First-principles data

Cd6SSe3Te2 [P3m1]
functional: PBEsol
density of states within about 0.4 eV of the Fermi level: 0.197 states/eV per atom
shear modulus (Hill average): 26.67 GPa
Young's modulus (Hill average): 70.60 GPa
Poisson's ratio (Hill average): 0.324
longitudinal speed of sound in a polycrystal: 3.795 km/s
transverse speed of sound in a polycrystal: 1.937 km/s

Li4MnF7 [#216]
functional: PBE
remark: doubtful
density of states within about 0.4 eV of the Fermi level: 0.222 states/eV per atom
spin polarisation near the Fermi level: 100 %

WCo2Ni2Si7 [#160], under biaxial strain of -1% in the (0001) plane
functional: PBEsol
density of states within about 0.4 eV of the Fermi level: 0.324 states/eV per atom
energy relative to the unstrained cell: 2.812 meV/atom
mean in-plane stress, positive in tension: -3.380 GPa

TaMo3S8 [#25]
functional: PBE
density of states within about 0.4 eV of the Fermi level: 0.222 states/eV per atom

Nb3W3C5 [Cm], +0.8% biaxial strain in the (001) plane
functional: PBEsol
density of states within about 0.4 eV of the Fermi level: 0.406 states/eV per atom

VMo2N3 [P63/mmc]
functional: PBE
density of states within about 0.4 eV of the Fermi level: 0.489 states/eV per atom
energy relative to the P-6m2 order: -13.21 meV/atom

AlW3 [#166]
functional: PBEsol
density of states within about 0.4 eV of the Fermi level: 0.551 states/eV per atom

SnBi2Se4 [Fmmm]
functional: LDA
density of states within about 0.4 eV of the Fermi level: 0.310 states/eV per atom

RhCo [P-3m1], +0.5% uniaxial strain along [11-20]
functional: PBE
density of states within about 0.4 eV of the Fermi level: 1.248 states/eV per atom
largest spin moment on one atom: 1.818 μB
energy relative to the unstrained cell: 0.293 meV/atom
uniaxial stress, positive in tension: 1.535 GPa

Pt3Ni3GeSi5 [#6], +3.6% [010]/[001] shear strain
functional: PBEsol
remark: doubtful
density of states within about 0.4 eV of the Fermi level: 0.271 states/eV per atom

AuGaTe2 [#140], in the unit cell of InGaTe2
functional: PBEsol
density of states within about 0.4 eV of the Fermi level: 0.876 states/eV per atom

ordered W0.6Mo0.4Si2 [#69], under uniaxial strain of +4.5% in the [100] direction
functional: PBE
density of states within about 0.4 eV of the Fermi level: 0.125 states/eV per atom

TiMn2 Laves phase
functional: PBE
density of states within about 0.4 eV of the Fermi level: 1.278 states/eV per atom

ordered Hf0.25Zr0.75N [#12], under uniaxial strain of -1.2% in the [100] direction
functional: vdW-DF-cx
density of states within about 0.4 eV of the Fermi level: 0.301 states/eV per atom

Ti3Mo5N8 [#25], under uniaxial strain of +1.5% in the [001] direction
functional: PBE
density of states within about 0.4 eV of the Fermi level: 0.336 states/eV per atom
energy relative to the unstrained cell: 3.228 meV/atom
uniaxial stress, positive in tension: 7.037 GPa

ZrTi6PtSi8 [#6]
functional: optB88-vdW
density of states within about 0.4 eV of the Fermi level: 0.522 states/eV per atom

Ge5C [#189]
functional: LDA
density of states within about 0.4 eV of the Fermi level: 0.070 states/eV per atom

CoNi2Si6 [#63]
functional: revPBE
remark: doubtful
density of states within about 0.4 eV of the Fermi level: 0.146 states/eV per atom

ordered CoGe0.25Si0.75 [#4], in the unit cell of Pt4GeSi3
functional: optB88-vdW
density of states within about 0.4 eV of the Fermi level: 1.085 states/eV per atom

TaV3O8 [Amm2], +0.5% uniaxial strain along [010]
functional: r2SCAN
density of states within about 0.4 eV of the Fermi level: 0.293 states/eV per atom
spin polarisation near the Fermi level: 99.91 %
largest spin moment on one atom: 1.693 μB

HfCo5NiGe6 [#35], pressure: 10 GPa
functional: PBEsol
density of states within about 0.4 eV of the Fermi level: 0.670 states/eV per atom
spin polarisation near the Fermi level: 1.68 %
largest spin moment on one atom: 0.120 μB

AlCu [#166]
functional: PBE+D3(BJ)
density of states within about 0.4 eV of the Fermi level: 0.324 states/eV per atom

Ge5C7 [#156], pressure: 4 GPa
functional: LDA
density of states within about 0.4 eV of the Fermi level: 0.147 states/eV per atom

ordered TiTa0.5Nb0.5Si4 [#8], under uniaxial strain of -0.5% in the [001] direction
functional: PBEsol
density of states within about 0.4 eV of the Fermi level: 0.400 states/eV per atom
energy relative to the unstrained cell: 0.206 meV/atom
uniaxial stress, positive in tension: -0.856 GPa

Ta4WVC6 [#156]
functional: PBE
density of states within about 0.4 eV of the Fermi level: 0.380 states/eV per atom

Pb2FeNbO6 [#225], AFM, alternating (001) planes
functional: PBEsol
remark: doubtful
density of states within about 0.4 eV of the Fermi level: 0.357 states/eV per atom

goethite (HFeO2) [Pnma], spins ferromagnetic
functional: PBE
remark: doubtful
density of states within about 0.4 eV of the Fermi level: 0.744 states/eV per atom
spin polarisation near the Fermi level: -25.26 %

Au3Bi2PS6 [#164], in the unit cell of Ag3Bi2PS6
functional: PBE
remark: doubtful
density of states within about 0.4 eV of the Fermi level: 0.256 states/eV per atom

Fe3NiB2 [#63], under biaxial strain of -1% in the (001) plane
functional: PBEsol
density of states within about 0.4 eV of the Fermi level: 0.835 states/eV per atom
spin polarisation near the Fermi level: -19.26 %
largest spin moment on one atom: 1.769 μB
energy relative to the unstrained cell: 2.873 meV/atom
mean in-plane stress, positive in tension: -5.136 GPa

palladium disulfide [#61], +2% (001) biaxial strain, out-of-plane dimension fixed
functional: vdW-DF-cx
density of states within about 0.4 eV of the Fermi level: 0.246 states/eV per atom

Ga3Ni3P4Cl4 [#44], in the unit cell of Fe3Ni3P4Cl4
functional: r2SCAN+rVV10
remark: doubtful
density of states within about 0.4 eV of the Fermi level: 0.271 states/eV per atom

Nb3TiO8 [#65], under uniaxial strain of -1.5% in the [010] direction
functional: PBE
density of states within about 0.4 eV of the Fermi level: 0.547 states/eV per atom
energy relative to the unstrained cell: 3.413 meV/atom
uniaxial stress, positive in tension: -5.827 GPa